Calculated properties

Compound; System; Functional; Result
SiCH3 adsorbed on Si-terminated IrSi(011) (axes b < a < c); -; rev-vdW-DF2; "shortest bond from adsorbate Si to surface Ir 2.41 Å; shortest bond from adsorbate Si to surface Si 2.57 Å; C-H bond length within the adsorbate 1.10 Å; C-Si bond length within the adsorbate 1.88 Å"
SiH3Cl/Ir(111), clean surface; coverage 0.98 per nm², reacted: split into SiCl (on Ir) and 3 × H (on Ir), 3 Si-H bonds opened; r2SCAN+rVV10; "shortest bond from adsorbate Si to surface Ir 2.27 Å; shortest bond from adsorbate H to surface Ir 1.59 Å"